Computed values

At the transition-state theory on HSE06-D3(BJ)//r2SCAN+rVV10 with a ωB97M-V cluster correction level, the reaction Si-H* + MoO2Cl2 → Si-MoO2Cl* + HCl (ligand exchange on a hydrogen-ended surface) on H-terminated Si(110) with one H per top-layer Si atom (periodic surface cell, 1.25 nm²) (remark: not checked against measurements) shows a log10 of the number of barrier crossings per second per free site from the gas at 1 Torr, 100 °C of -18.4, a log10 of the number of barrier crossings per second per free site from the gas at 1 Torr, 200 °C of -14.3, a log10 of the number of barrier crossings per second per free site from the gas at 1 Torr, 300 °C of -11.6, a log10 of the number of barrier crossings per second per free site from the gas at 1 Torr, 400 °C of -9.7, a log10[k(100 °C)/s⁻¹], starting from the adsorbed state of -12.1 and a log10[k(200 °C)/s⁻¹], starting from the adsorbed state of -7.0.
At the transition-state theory on r2SCAN+rVV10 level, the reaction O-SiMe3* + NH2 → O-SiMe2(CH2)* + NH3 (hydrogen abstraction by a radical; following O-H* + SiMe3(NMe2) → O-SiMe3* + HNMe2; the grafted Si is bonded to one O of the surface) on low-cristobalite SiO₂(101) with 4.9 single silanol groups per square nanometre (periodic surface cell, 1.63 nm²) (remark: not checked against measurements; depends on whether the radical takes a hydrogen bond) shows a log10 of the number of barrier crossings per second per free site from the gas at 1 Torr, 100 °C of 1.4, a log10 of the number of barrier crossings per second per free site from the gas at 1 Torr, 200 °C of 1.8, a log10 of the number of barrier crossings per second per free site from the gas at 1 Torr, 300 °C of 2.1, a log10 of the number of barrier crossings per second per free site from the gas at 1 Torr, 400 °C of 2.3, a log10[k(100 °C)/s⁻¹], starting from the adsorbed state of 6.0 and a log10[k(200 °C)/s⁻¹], starting from the adsorbed state of 7.5.